First-principles data

[optB86b-vdW] a bilayer of GaSe-type GaInS2 (S-Ga-In-S from the bottom) on PtSe2 midway between AbC AbbA and AbC BccB stacking, sites lettered from the bottom, anions in capitals, strained to a common lattice (remark: not checked against measurements; sensitive to the choice of valence shells): energy relative to AbC AbbA stacking = 25.00 meV per unit cell, interlayer spacing between the facing atomic planes = 3.156 Å
[r2SCAN+rVV10] (111)-oriented BaTiO₃/CaTiO₃ perovskite superlattice, 2 and 2 cation planes in turn, stress-free, space group R3 (remark: not checked against measurements): share of O in the valence band edge = 0.98, share of Ti in the conduction band edge = 0.90, share of O in the conduction band edge = 0.08
[HSE06] monoclinic HfO2 [P21/c], Ba on Hf's site next to interstitial Li, in its lowest form at each charge (remark: not checked against measurements): lowest principal value of the elastic dipole (positive if it expands the crystal) (charge -1, Fermi level at the valence band top) = 26.5 eV, middle principal value of the elastic dipole (positive if it expands the crystal) (charge -1, Fermi level at the valence band top) = 32.2 eV, highest principal value of the elastic dipole (positive if it expands the crystal) (charge -1, Fermi level at the valence band top) = 41.2 eV
[RPBE on r2SCAN geometries] TaN (tantalum nitride) [P-6m2], Ge_{N} (remark: not checked against measurements; may not be converged with the cell's size): solution energy (against bulk Ge and N2) = 6.15 eV